1. water-solvated [Hg(C2O4)(H2O)3] complex, distorted square pyramidal, singlet, ligand bound by 2 carboxyl O; ligand, in any protonation state: oxalate: ωB97M-V/SMD//B3LYP-D4 with no outer waters intrinsic atomic orbital charge on Hg 1.51 e, intrinsic atomic orbital charge on the oxalate ligand -1.74 e, mean intrinsic atomic orbital charge per water ligand 0.08 e, intrinsic atomic orbital charge on the most positive H 0.438 e
2. N_i in a supercell of amorphous Al2O3 between TiN(001) electrode slabs, 1.7 Å from the electrode's outer plane at interface 1, 8.6×10¹³ per cm²: LAK (remark: one site in one model; includes a wider rearrangement of the stack; not checked against measurements) formation energy at the electrode's Fermi level (against N2 molecules) 0.60 eV
3. the reaction Al(EtCp)I2* → AlI2* + (EtCp)* on Al/Co-terminated CoAl(110): r2SCAN+rVV10//rev-vdW-DF2 (remark: this method puts whole depositions too far uphill; a bond is so stretched that an adsorbate may be little more than its pieces; the slab's lower magnetic state isn't used) reaction energy (each species adsorbed separately) 0.33 eV
4. porous methylated silica glass (SiCOH) containing two CH3 groups per three Si (modeled by Si27C18O45H54), one Ar atom: rev-vdW-DF2 on r2SCAN+rVV10 geometries (remark: not checked against measurements; the glass is a bond-switching model) solution energy at the lowest site (from the free gas, negative if bound, median over 5 cells) -0.19 eV
5. 0.25 ML O(hcp)/Ru(0001)-(2×2), Cl atom (bonded to Si) of intact adsorbed SiMe2Cl2, coverage 0.99 per nm²: RPBE ΔSCF on r2SCAN+rVV10 geometries (remark: its lab check passed, but had no case like this; at best metastable, as a reacted form is lower; the hole is probably overscreened in this small cell; a charge-transfer final state, so the main line may lie higher) core-level Cl 2p3/2 binding energy (from the Fermi level, calibrated to one measured line) 200.20 eV
6. β-silicon nitride, Al_Si, charge 0, spin 1/2, about Cs symmetry, nucleus: Si with 4 N at 1.73 to 1.74 Å, 4.25 Å from the atom with the most spin, mean of 2 alike: HSE06 hybrid DFT (remark: the isotropic part lacks core polarization) principal ²⁹Si hyperfine value (smallest in size) 1.11 MHz, principal ²⁹Si hyperfine value (middle in size) 1.55 MHz, principal ²⁹Si hyperfine value (largest in size) 1.64 MHz
7. OH-terminated amorphous Al2O3 (7.2 OH nm⁻²), methoxytrimethylsilane adsorbed, 1.11 nm² cell, gas at 10 Pa: transition-state theory on ωB97M-V//r2SCAN+rVV10 (remark: not checked against measurements; one patch of a glass that a learned potential made; the slab has a lower form) log10 of the equilibrium fractional coverage by the intact molecule, ignoring reactions (250 °C) -3.6
8. baddeleyite-type hafnium oxide, Mn_Hf, net spin 3 μB at charge 0 and 4 μB at charge -1: HSE06 + one-dimensional multiphonon theory (remark: the host also self-traps holes; other routes probably dominate; depends on where the coupling is taken; such values missed their lab check badly, and real capture can be far faster) direct multiphonon capture cross-section at 300 K (hole capture at charge -1) 3.4e-16 cm², direct multiphonon capture cross-section at 150 K (hole capture at charge -1) 3.5e-16 cm², direct multiphonon capture cross-section at 450 K (hole capture at charge -1) 4.3e-16 cm², direct multiphonon capture coefficient at 300 K (hole capture at charge -1) 2.3e-09 cm³/s, activation energy of the capture cross-section near 300 K (hole capture at charge -1) 0.01 eV